We ran r2SCAN on Fe2AsP3 (Pm) and found that its valence-band separation Ev1 − Ev2 is 0.14 eV.

When C13H18Cl2FeN4O (P1) is calculated with r²SCAN+rVV10, the N 2p electron count per atom (filled states) is 3.5, the occupied N 2p band centre relative to the VBM is -6.46 eV, the H 1s electron count per atom (filled states) is 0.6, the occupied H 1s band centre relative to the VBM is -7.46 eV, the Fe 3d electron count per atom (filled states) is 6.2 and the occupied Fe 3d band centre relative to the VBM is -3.04 eV.

When cubic Ba4Bi3MnO12 (Im-3m, no. 229) is calculated with r2SCAN, the single-crystal elastic constant C11 is 247 GPa, the single-crystal elastic constant C12 is 73.1 GPa and the single-crystal elastic constant C44 is 69.5 GPa.

We ran r²SCAN+U on CsInUBr6 (P-31c) and found that its U spin moment magnitude (with SOC) is 1.86 μ_B and its total ms (with SOC) is 1.90 μB per formula unit.

We ran r2SCAN on delta-Tm2S3 (P2_1/m, no. 11) and found that its Tm–S nearest-neighbor distance is 2.59 Å.

When orthorhombic U3Fe2Ge7 (Cmmm, no. 65) is calculated with r2SCAN, the U 6d projected DOS at the Fermi level (states/eV per U atom) is 0.32, the U 5f projected DOS at the Fermi level (states/eV per U atom) is 1.21, the Fe 3d projected DOS at the Fermi level (states/eV per Fe atom) is 0.71, the Ge 4s projected DOS at the Fermi level (states/eV per Ge atom) is 0.022 and the Ge 4p projected DOS at the Fermi level (states/eV per Ge atom) is 0.13.

We ran r²SCAN + spin-orbit coupling on monoclinic CaBiBS4 (C2/m, no. 12) and found that its valence-band spin splitting is 0.00 meV, its spin-splitting parameter α of the valence band is 0.00 eV Å, its spin-orbit-induced spin splitting in the conduction band is 0.00 meV and its SOC-induced spin-splitting parameter α (conduction band) is 0.00 eV Å.

We ran r2SCAN on tetragonal Mn7GaN2 (P4/mmm, no. 123) and found that its Mn–N nearest-neighbor distance is 1.93 Å, its Mn–Ga nearest-neighbor distance is 2.76 Å and its NN Mn–Mn separation is 2.76 Å.